{"formula": "Ga4As3Sb", "sg": "P-4m2", "xc": "PBEsol", "lowest zone-center optical phonon frequency (negative if imaginary) [1/cm]": 51.73, "lattice thermal conductivity at room temperature, averaged over x, y and z [W m⁻¹ K⁻¹]": 20.62, "lattice contribution to the thermal conductivity normal to the c axis at room temperature [W m⁻¹ K⁻¹]": 22.14, "c-axis κ_lat at room temperature [W m⁻¹ K⁻¹]": 17.59, "κ_l,avg (300 K, no isotope scattering) [W m⁻¹ K⁻¹]": 20.98}
{"formula": "Mo2RuNi", "sg": "Pmm2", "xc": "LDA", "remark": "doubtful: it includes the strain energy of another functional's geometry", "ΔE relative to P4/mmm [meV atom⁻¹]": 46.33}
{"formula": "La3YO", "sg": "Pm-3m", "xc": "r²SCAN", "density of states N(E) averaged over approximately E_F ± 0.4 eV [states/eV per atom]": 0.927, "highest phonon frequency at q = 0 for the cell used in the calculation [1/cm]": 262.7, "ΔE_mix vs. Pm-3m La4O and Pm-3m Y4O [meV atom⁻¹]": -38.82}
{"formula": "Rb2AuCuSe2", "sg": "C2/m", "xc": "rev-vdW-DF2", "polycrystalline shear modulus in the Voigt-Reuss-Hill approximation [GPa]": 5.52, "Young's modulus (Voigt–Reuss–Hill average) [GPa]": 14.96, "VRH Poisson's ratio": 0.354, "aggregate compressional wave velocity V_P [km/s]": 2.275, "transverse elastic wave velocity in the polycrystal [km/s]": 1.081}